r2SCAN predicts that Ca2CuFeN2 (P42/mcm) has a total magnetic moment per atom of 0.00 μB per atom. r²SCAN+rVV10 predicts that Sr6Sb3Cl (R-3c) has a total magnetic moment per atom of 0.00 μB per atom.